| compound | space group | functional | result |
|---|---|---|---|
| Ga3Na2KTe6 | C2/m | PET-MAD-S 1.6 (machine-learned potential) | Hill-averaged shear modulus G_H 7.33 GPa; Hill-averaged Young's modulus 20.52 GPa; highest zone-center phonon frequency of the computed cell 176.2 1/cm; ν (Hill average) 0.399; longitudinal acoustic velocity (polycrystalline average) 2.929 km s⁻¹; v_t (polycrystal) 1.202 km s⁻¹ |
| GaIn2Zr | I4/mmm | PET-OMAD-S (machine-learned potential) | Hill-averaged shear modulus G_H 58.61 GPa; Hill-averaged Young's modulus 144.5 GPa; stiffness matrix element C11 159.4 GPa; stiffness matrix element C12 84.93 GPa; stiffness matrix element C13 39.22 GPa; stiffness matrix element C33 168.8 GPa |
| B8N3P4As | Pmm2 | GFN1-xTB (tight binding) | Hill-averaged shear modulus G_H 157.9 GPa; Hill-averaged Young's modulus 377.1 GPa; ν (Hill average) 0.194; empirically estimated Vickers hardness 23.84 GPa |
| AgW5 | Cmmm | EAM (force field) | Hill-averaged shear modulus G_H 124.2 GPa; Hill-averaged Young's modulus 320.6 GPa; ν (Hill average) 0.290; longitudinal acoustic velocity (polycrystalline average) 4.931 km s⁻¹; v_t (polycrystal) 2.681 km s⁻¹; Debye temperature derived from elastic moduli 350.1 K |